Simulation summary

Within r2SCAN meta-GGA, 3.2 Cl atoms/nm² at the interface between CsCl-type RuAl(110) and CsCl-type RuAl(110) (stacking from bottom to top, close-packed rows parallel) (remark: an idealized interface) is found to have a net Bader charge per unit area of the Cl of -2.2 e/nm².
the Pd3Si-terminated Fe2P-type Pd2Si(0001) / 7.4 Cl atoms per nm² / Pd3Si2-terminated Fe2P-type Pd2Si(0001) junction (listed from the bottom up, close-packed rows parallel, the two leads aligned) was studied in r2SCAN meta-GGA (remark: an idealized interface), where its net Bader charge per unit area of the Cl equals -4.2 e/nm².
6.7 Cl atoms/nm² at the interface between CsCl-type RuSi(110) and CsCl-type RuSi(110) (stacking from bottom to top, close-packed rows parallel) was studied in r2SCAN meta-GGA (remark: an idealized interface), where its net Bader charge per unit area of the Cl equals -3.9 e/nm².
Within r2SCAN meta-GGA, the Ir2Si-terminated MnP-type IrSi(101) / 7.3 Cl atoms per nm² / Ir2Si-terminated MnP-type IrSi(101) junction (listed from the bottom up, close-packed rows parallel, the two leads twinned) (remark: an idealized interface) is found to have a net Bader charge per unit area of the Cl of -3.4 e/nm².